First-principles data

ordered Ta0.75Nb0.25 [Fm-3m] / r2SCAN meta-GGA / Drude plasma energy ħΩ_p 8.74 eV / RMS Fermi velocity 6.48 ×10⁵ m/s / resistivity–mean free path product (ρλ) 4.33 ×10⁻¹⁶ Ω m²
Zr4CuGe [I422] / r2SCAN meta-GGA / Drude plasma energy ħΩ_p 3.02 eV / RMS Fermi velocity 2.34 ×10⁵ m/s / resistivity–mean free path product (ρλ) 14.5 ×10⁻¹⁶ Ω m² / ω_p,min 2.64 eV / Drude plasma energy (maximum over directions) 3.68 eV / resistivity–mean free path product along the best axis 10.9 ×10⁻¹⁶ Ω m²
MgAuGe [F-43m] / r2SCAN meta-GGA / Drude plasma energy ħΩ_p 6.66 eV / RMS Fermi velocity 9.87 ×10⁵ m/s / resistivity–mean free path product (ρλ) 11.5 ×10⁻¹⁶ Ω m²
Sr3Rh4Ga2 [C2/m] / r2SCAN meta-GGA / Drude plasma energy ħΩ_p 2.98 eV / RMS Fermi velocity 3.94 ×10⁵ m/s / resistivity–mean free path product (ρλ) 23.9 ×10⁻¹⁶ Ω m² / ω_p,min 2.01 eV / Drude plasma energy (maximum over directions) 3.80 eV / resistivity–mean free path product along the best axis 15.9 ×10⁻¹⁶ Ω m²
Sr5Pd2In [I4/mcm] / r2SCAN meta-GGA / Drude plasma energy ħΩ_p 1.84 eV / RMS Fermi velocity 3.90 ×10⁵ m/s / resistivity–mean free path product (ρλ) 59.1 ×10⁻¹⁶ Ω m² / ω_p,min 1.83 eV / Drude plasma energy (maximum over directions) 1.86 eV / resistivity–mean free path product along the best axis 56.6 ×10⁻¹⁶ Ω m²
HfNbGa6 [P4/mmm] / r2SCAN meta-GGA / Drude plasma energy ħΩ_p 3.48 eV / RMS Fermi velocity 6.78 ×10⁵ m/s / resistivity–mean free path product (ρλ) 28.5 ×10⁻¹⁶ Ω m² / ω_p,min 3.14 eV / Drude plasma energy (maximum over directions) 3.63 eV / resistivity–mean free path product along the best axis 26.0 ×10⁻¹⁶ Ω m²
HfTi4Nb2 [R-3m] / r2SCAN meta-GGA / Drude plasma energy ħΩ_p 2.67 eV / RMS Fermi velocity 2.17 ×10⁵ m/s / resistivity–mean free path product (ρλ) 16.4 ×10⁻¹⁶ Ω m² / ω_p,min 2.52 eV / Drude plasma energy (maximum over directions) 2.74 eV / resistivity–mean free path product along the best axis 15.2 ×10⁻¹⁶ Ω m²
Sc8CuAg2 [C2/m] / r2SCAN meta-GGA / Drude plasma energy ħΩ_p 0.95 eV / RMS Fermi velocity 1.05 ×10⁵ m/s / resistivity–mean free path product (ρλ) 64.0 ×10⁻¹⁶ Ω m² / ω_p,min 0.89 eV / Drude plasma energy (maximum over directions) 0.99 eV / resistivity–mean free path product along the best axis 59.6 ×10⁻¹⁶ Ω m²
ScZr3Co2 [Pmc21] / r2SCAN meta-GGA / Drude plasma energy ħΩ_p 1.92 eV / RMS Fermi velocity 1.71 ×10⁵ m/s / resistivity–mean free path product (ρλ) 25.2 ×10⁻¹⁶ Ω m² / ω_p,min 1.54 eV / Drude plasma energy (maximum over directions) 2.49 eV / resistivity–mean free path product along the best axis 16.1 ×10⁻¹⁶ Ω m²
Sc5PdPt2 [Pbam] / r2SCAN meta-GGA / Drude plasma energy ħΩ_p 2.45 eV / RMS Fermi velocity 2.58 ×10⁵ m/s / resistivity–mean free path product (ρλ) 23.1 ×10⁻¹⁶ Ω m² / ω_p,min 2.13 eV / Drude plasma energy (maximum over directions) 2.61 eV / resistivity–mean free path product along the best axis 19.5 ×10⁻¹⁶ Ω m²
La2PdCu3Zn4 [P-4m2] / r2SCAN meta-GGA / Drude plasma energy ħΩ_p 3.97 eV / RMS Fermi velocity 4.18 ×10⁵ m/s / resistivity–mean free path product (ρλ) 14.3 ×10⁻¹⁶ Ω m² / ω_p,min 3.11 eV / Drude plasma energy (maximum over directions) 4.34 eV / resistivity–mean free path product along the best axis 11.7 ×10⁻¹⁶ Ω m²
Fe2Al5 [P63/mmc] / r2SCAN meta-GGA / Drude plasma energy ħΩ_p 0.45 eV / RMS Fermi velocity 1.41 ×10⁵ m/s / resistivity–mean free path product (ρλ) 377 ×10⁻¹⁶ Ω m² / ω_p,min 0.44 eV / Drude plasma energy (maximum over directions) 0.46 eV / resistivity–mean free path product along the best axis 377 ×10⁻¹⁶ Ω m²